Calculated properties

## InGaZnO4 in the amorphous phase, O atom (bonded to 1 Ga and 2 Zn; to 1 Ga and 3 Zn without the defect; 2.48 Å from the defect) at an O vacancy (charge +2; the missing O was bonded to 1 In, 2 Ga and 1 Zn; nearest metals In at 2.3 Å, Zn at 2.3 Å, Ga at 2.4 Å, Ga at 2.7 Å and Ga at 2.9 Å)
r²SCAN results
remark: such values missed their lab check; a learned potential made the glass; includes a lasting rearrangement of the glass; the sign means little, as η is near 1
quadrupole coupling C_Q of ¹⁷O: -3.26 MHz
field-gradient asymmetry η: 0.99